elementary step RuOF4* → RuF4* + O* on Al-covered Ru(0001) with 13.8 preadsorbed Al atoms per nm², 1.02 nm² cell | rev-vdW-DF2 (remark: this method missed its lab check on clean surfaces' barriers; an adsorbed state may be short-lived; it may split as it lands; no saddle, as the path falls straight to the products; further bonds break past the saddle; the top lies below the separated reactants or products) | barrier along the proposed path, relative to the adsorbed reactant -0.06 eV